DFT results

Q: What does GGA-PBEsol give for Al4Ge2La2Rh in #12?
A: The density of states within about 0.4 eV of the Fermi level is 0.439 states/eV per atom.

Task: estimate the HLE17 result for Ba8Bi5Se in I-4.
Answer: density of states within about 0.4 eV of the Fermi level 0.744 states/eV per atom

Task: estimate the GGA-PBEsol result for the (001) Pb7Se6Te surface in #12 (t_film = 9.6 Å).
Answer: ionization energy 4.5 eV

Q: What does r2SCAN+SOC give for the neutral V(N) defect (next to 4 Hf and 2 Sc) in Hf5N8Sc3 in #166 (32-site supercell, all Δμ = 0 relative to the elemental phases) (remark: doubtful: it includes the strain energy of another functional's geometry)?
A: The formation energy is 4.0 eV.